With vdW-DF, we obtain for Sb substituting for Te in Na3TeF (R-3m) (1 in 7) a calculated widest gap near the Fermi level of 2.021 eV and a calculated gap between filled and empty levels of 0.000 eV. Calculations on the Hg_Zn^× defect (next to 4 Te) in trigonal HgSeTeZn (P3m1) (pure-element reservoirs, 32-atom supercell) with DFT-PBEsol yield a defect formation energy of 0.62 eV. With MACE-MPA-0 (machine-learned potential), we obtain for orthorhombic BaMnN3 (Cmcm) a volume of 15.4 Å³ per atom. Calculations on an atomically thin sheet of monoclinic STeTi (P2/m) (number of layers: 4) with DFT (LDA) yield a cleavage energy of 0.31 J/m². Calculations on the Ag_La^× defect in monoclinic Ag2LaO4 (C2/c) (pure-element reservoirs, 28-atom supercell) with DFT-PBEsol yield a defect formation energy of 9.11 eV. With PBEsol+D3(BJ), we obtain for AgTlS2 (C2/m) a density of states within about 0.4 eV of the Fermi level of 0.461 states/eV per atom. Calculations on hexagonal Sc2Se (P63/mmc) with DFT-r2SCAN yield a density of states within about 0.2 eV of the Fermi level of 1.732 states/eV per atom. With DFT-PBEsol, we obtain for the (010) surface of Sr2GeO4 (Fddd) (13.0 Å film) an electron affinity of 2.62 eV. Calculations on monoclinic SSe4Te3Ti2Zr2 (Pm) with MACE-MPA-0 (machine-learned potential) (remark: doubtful: it includes the strain energy of another functional's geometry) yield an energy of mixing from ZrTiSe2S2 and ZrTiTe2Se2 in the P2/m structure of 10.82 meV/atom. Calculations on the (010) surface of orthorhombic CsNO3Os (Pnma) (3.6 Å slab) with DFT-HSE06 yield an electron affinity of 3.05 eV. With vdW-DF3-opt1, we obtain for the (100) surface of Sn2Si3C2Ge3 (I-4m2) (5.6 Å film) (remark: doubtful: the cells may differ in a second way, such as a distortion that only some of them made, so their differences needn't come from the stated change) a work function of 4.91 eV. With DFT-PBEsol, we obtain for trigonal C8Nb3Si5 (P3m1) a density of states within about 0.4 eV of the Fermi level of 0.353 states/eV per atom. With DFT-HSE06, we obtain for the Zr_Y^× defect in triclinic N3Y2Zr2 (P-1) (supercell size: 35 atoms) a density of states within about 0.4 eV of the Fermi level of 0.291 states/eV per atom. With DFT (LDA), we obtain for the S_Cl defect in trigonal Cl6CrNa3 (P-31c) (substitution level 1/24) (remark: doubtful: it includes the strain energy of another functional's geometry) a substitution energy of 2.60 eV. Calculations on the Sn_As defect (site 1 of 4) in trigonal AlAs4In5N2 (P3m1) (substitution level 1/12) with MS0 (remark: doubtful: it includes the strain energy of another functional's geometry) yield a substitution energy of 1.41 eV. Calculations on monoclinic NbS3SeW (Pm) with HSE06+D3(BJ) yield a density of states within about 0.2 eV of the Fermi level of 0.296 states/eV per atom.